First-principles data

- wurtzite AlN (P63mc), Sc on Al's site next to interstitial H, charge 0, spin 1/2, about Cs symmetry, nucleus: Sc with 1 H at 2.03 Å and 4 N at 2.05 to 2.11 Å, part of the defect, 2.03 Å from the atom with the most spin: DD-PBE0 on HSE06 geometries (remark: not checked against measurements; this charge is never the stable one) e²qQ/h of ⁴⁵Sc -16.1 MHz
- a-GaZnO (Ga:Zn = 2:1), O atom (bonded to 1 Ga and 2 Zn; 2.30 Å from the defect) at an O vacancy (charge +2; the missing O was bonded to 2 Ga and 2 Zn; nearest metals Ga at 2.2 Å, Zn at 2.4 Å, Ga at 2.4 Å, Zn at 2.7 Å and Zn at 2.8 Å): r2SCAN (remark: not checked against measurements; a learned potential made the glass; without the cell's charged background, about 0.2 eV higher per unit of positive charge; with the core hole its sign may differ) O 1s binding energy shift in the initial-state approximation, relative to the O mean in the pristine film 0.12 eV, ΔEB(O 1s, initial state) with respect to the same site in the defect-free cell 0.56 eV
- diamond cubic Si (Fd3̄m, no. 227), complex of Cu in an interstitial position and substitutional Ge, charge 0, spin 1/2, about C2v symmetry, nucleus: Si with 4 Si at 2.36 Å, 4.71 Å from the atom with the most spin, mean of 2 alike: PBEsol on HSE06 geometries (remark: probably depends on the cell's size; the isotropic part lacks core polarization) A_iso(²⁹Si) -27.8 MHz, ²⁹Si anisotropic HFCC A_aniso (A∥ = A_iso + 2A_aniso) -0.25 MHz
- H/Si₀.₅Ge₀.₅(100)-(2×1) with two H per dimer (one on each atom), those unreacted Ge-H bonds that were held in place (2 per cell) around the step Si-H* + MoO2Cl2 → Si-MoO2Cl* + HCl, 1.2 nm² surface cell: finite-field PBEsol (remark: not checked against measurements; one random arrangement of the alloy; the product may have lower forms; each bond is taken as a local mode) sum of the infrared intensities of their stretching vibrations after the step, for light polarized along the surface normal 22 km/mol
- cubic diamond (C), substitutional La, 1 × 10²⁰ cm⁻³ neutral defects, each with 1 unpaired spin: r²SCAN + T-matrix and Boltzmann transport (remark: this method missed its lab check; leaves out scattering by the defect's spin or reorientation; rough, as its electronic state depends on the k-points; the force constants are rough) average rate of phonon scattering by defects at 4 THz 200 ns⁻¹, average rate of phonon scattering by defects at 6 THz 510 ns⁻¹, average rate of phonon scattering by defects at 8 THz 71 ns⁻¹, average rate of phonon scattering by defects at 12 THz 83 ns⁻¹, average rate of phonon scattering by defects at 16 THz 160 ns⁻¹, average rate of phonon scattering by defects at 24 THz 170 ns⁻¹
- gaseous InCl2(hfac), name: dichloro(hexafluoroacetylacetonato)indium: G0W0@ωB97X-D3(BJ)//ωB97X-D3(BJ) (remark: not checked against measurements) binding energy of the occupied level numbered 8 from the HOMO, degenerate sets counted once 14.4 eV, binding energy of the occupied level numbered 9 from the HOMO, degenerate sets counted once 15.0 eV, binding energy of the occupied level numbered 10 from the HOMO, degenerate sets counted once 15.7 eV, binding energy of the occupied level numbered 11 from the HOMO, degenerate sets counted once 16.0 eV, binding energy of the occupied level numbered 12 from the HOMO, degenerate sets counted once 16.6 eV, binding energy of the occupied level numbered 13 from the HOMO, degenerate sets counted once 16.7 eV
- rutile TiO₂, Cu dopant on a Ti site, total magnetization (μB): 3 for q = 0, 2 for q = -1: HISS (remark: the same atoms are lower as another defect; depends on the cell's size; the host also self-traps holes; such values missed their lab check) vertical valence-band-to-defect transition energy, initial charge 0 2.14 eV
- baddeleyite (ZrO₂), Fe dopant on a Zr site, total magnetization (μB): 5 for q = -1, 4 for q = -2: HSE06 (remark: the carrier changes its orbital on the way; from an extrapolated curve; such barriers missed their lab check, and real ones can be far lower) classical electron-capture energy barrier from the crossing of the configuration-coordinate curves, initial charge -1 0.23 eV
- Si₃N₄ (amorphous, surface NH₂: 4.3 nm⁻², surface NH: 4.3 nm⁻²), etch step (*N)2(*NH)SiF + HF(g) → (*N)(*NH)SiF2 + *NH (HF breaking the Si-N back bond (to *N), with a neighbouring group of the surface as the proton's relay), cleavage of the 1.82 Å bond of the Si initially coordinated by F at 1.61 Å and N at 1.70, 1.78 and 1.82 Å, cell area 1.16 nm²: r²SCAN+rVV10 (remark: this method missed its lab check on barriers; its edge-sharing tetrahedra may be unusually reactive; one patch of a glass that a learned potential made; one site of one small amorphous model; the surface is metastable, as it has a lower form) energy barrier measured from an intermediate state 1.06 eV, transition-state energy relative to the separated reactants 0.25 eV, backward activation energy Ea,b 2.45 eV
- HCHO(ads) → HCO(ads) + H(ads) on Ru(0001) at a PhEt precoverage of 1.3 nm⁻², 1.59 nm² cell, PhEt: ethylbenzene: r²SCAN+rVV10//rev-vdW-DF2 (remark: the same calculation in rev-vdW-DF2 missed its lab check on clean surfaces' barriers) intrinsic activation energy of the surface step, from the adsorbed reactant 0.23 eV
- Ir(111), with a quarter layer of O in fcc hollows (2×2), band of the antisymmetric Pt-C stretch of CH3 bonded to Pt (one mode per cell) at the reacting site after the step Pt(MeCp)Me3 → C9H15Pt* + H* (Pt(MeCp)Me3 dissociates at a C-H bond of the ring's methyl), 1.0 nm² surface cell: r²SCAN+rVV10 (remark: not checked against measurements; the product may have lower forms) out-of-plane IR intensity per cell 0.3 km/mol
- a-GaZnO (Ga:Zn = 1:1), Zn atom (bonded to 3 O and 1 H; to 4 O without the defect; 1.67 Å from the defect) at an O vacancy holding one H (charge +1; as H on metal; the missing O was bonded to 2 Ga and 1 Zn; nearest metals Ga at 1.5 Å, Ga at 2.1 Å, Zn at 2.3 Å, Ga at 3.3 Å and Ga at 3.4 Å): HSE06 on r²SCAN geometries (remark: such values missed their lab check; a learned potential made the glass) ⁶⁷Zn quadrupole coupling C_Q (eQV_zz/h) -24.6 MHz